Calculated properties

Within rev-vdW-DF2//r²SCAN+rVV10, AlCl3 on Si-CH3-terminated α-cristobalite SiO2(101) (4.9 Si-CH3 per nm²) (molecular adsorption, coverage 0.61 nm⁻²) (remark: not checked against measurements; counts from the monomer, though the vapour can be largely dimers) is found to have an energy of adsorption, negative when adsorption is favorable of -0.63 eV.
H2O2 adsorbed on Si(100)-(2×1), with one H on each dimer atom (coverage 0.85 per nm², intact) was studied in RPBE-D3//r²SCAN+rVV10 (remark: not checked against measurements; at best metastable, as a reacted form is lower in r2SCAN+rVV10), where its energy of adsorption, negative when adsorption is favorable equals -0.21 eV.